Calculated properties

Formula, Space group, Case, Theory, Result
MnPS3, "C2/m, monoclinic", (001) surface plane, r2SCAN+rVV10, VBM depth below vacuum 6.15 eV
Ba3Pt8Tl, "R3m, rhombohedral", -, DFT (r2SCAN), G 46 GPa; Young modulus 122 GPa